First-principles data

Calculations on monoclinic Br₂MoO (C2/m) (at p = 4 GPa) with r²SCAN+rVV10 yield a volume of 19.6 Å^3/atom. With DFT (r2SCAN), we obtain for hexagonal Ge₂Hf₃SiZr₃ (P6̄2m) a volume of 19.7 Å^3/atom.